First-principles data

Compound  Symmetry  Case  Theory  Remark  Potential energy over the perfect crystal's (at the trajectory's highest frame) [eV]
gallium antimonide  F-43m, no. 216  gallium recoil atom, bonded to 4 Sb, 144-atom cell at 0 K, kicked about 3° off [-1-1-1], 68° from pointing at a bonded neighbour, on a line that passes 2.3 Å from the Sb atom 4.5 Å ahead, one trajectory after a recoil of 6.31 eV  r2SCAN  not checked against measurements  5.48